Calculated properties

* Si, N-S pair (N(Si)–S(Si)), charge 0, spin 1/2, about C3v symmetry, nucleus: Si with 1 S at 2.31 Å and 3 Si at 2.33 to 2.35 Å, with the most spin, mean of 3 alike: DFT-HSE06 (remark: the cell is far too small for this state; sensitive to the k-mesh; the isotropic part lacks core polarization) smallest-magnitude principal value of the ²⁹Si hyperfine tensor -10.9 MHz, intermediate-magnitude principal value of the ²⁹Si hyperfine tensor -10.9 MHz, ²⁹Si principal hyperfine coupling constant of largest magnitude -28.6 MHz
* β-Si3N4(0001) with surface densities of 6.0 nm⁻² for OH and 6.0 nm⁻² for NH, band of the rock of CH3 bonded to Si (the highest in wavenumber of 3 such; 3 modes per cell) at the reacting site after the step O-H* + SiMe3(NMe2) → O-SiMe3* + HNMe2, simulation cell of 1.5 nm²: rev-vdW-DF2 (remark: such values missed their lab check in r2SCAN+rVV10; the product may have lower forms) intensity-weighted band center in the harmonic approximation 843 cm^-1